Ni2PtPdGe2 (space group P4mm, No. 99) by MS-B86bl -> density of states N(E) averaged over approximately EF ± 0.2 eV 0.190 states/eV per atom
CuSrBaGe (space group R3m, No. 160) by HSE06 hybrid DFT -> density of states N(E) averaged over approximately EF ± 0.2 eV 0.533 states/eV per atom, average Fermi velocity 3.247 10⁵ m/s